Calculated properties

HSE06 on r2SCAN geometries run on underdense amorphous InGaZnO4 of density 5.53 g/cm³, Ga atom (bonded to 4 O; 3.71 Å from the defect) at an O vacancy holding one H (charge +1; as H on metal; the missing O was bonded to 1 Ga and 2 Zn; nearest metals Ga at 1.7 Å, Zn at 1.8 Å, Zn at 2.4 Å, Zn at 3.3 Å and Zn at 3.4 Å) (remark: such values missed their lab check; a learned potential made the glass) finished: ⁷¹Ga quadrupolar coupling constant C_Q = 25.6 MHz